Calculated properties

- Ti$_3$Ta$_3$Ir$_2$ (space group No. 155): r²SCAN average Bader charge of Ti 1.20 e, average Bader charge of Ta 0.50 e, average Bader charge of Ir -2.54 e